compound; symmetry; case; theory; result
tetragonal NpCl4F; I4/m; 237Np Mössbauer parameters; r2SCAN+rVV10; neptunium isomer shift referenced to NpAl2 -25 mm/s
monoclinic bismuth copper neptunium oxide (BiCuNpO6); Cc; 237Np Mössbauer parameters; DFT-r2SCAN; neptunium isomer shift referenced to NpAl2 -79 mm/s
LiGaNpCl6; P42nm; 237Np Mössbauer spectrum; DFT-r2SCAN; neptunium isomer shift referenced to NpAl2 -3 mm/s
C15 NpIr2; -; 237Np Mössbauer parameters; DFT-r2SCAN; "neptunium isomer shift referenced to NpAl2 -4 mm/s; signed quadrupole coupling constant (QCC) of Np 0.00 mm/s"
rhombohedral cesium potassium neptunium fluoride (Cs2KNpF6); R-3m; 237Np Mössbauer parameters; DFT-r2SCAN; neptunium isomer shift referenced to NpAl2 34 mm/s
monoclinic sodium scandium neptunium sulfide (Na3ScNp2S6); C2/m; 237Np Mössbauer parameters; DFT-r2SCAN; neptunium isomer shift referenced to NpAl2 20 mm/s
orthorhombic potassium neptunium fluoride (K5NpF9); Cmc21; 237Np Mössbauer parameters; DFT-r2SCAN; neptunium isomer shift referenced to NpAl2 -6 mm/s
monoclinic sodium yttrium neptunium telluride (Na2YNpTe4); P2/m; 237Np Mössbauer parameters; r2SCAN+rVV10; neptunium isomer shift referenced to NpAl2 24 mm/s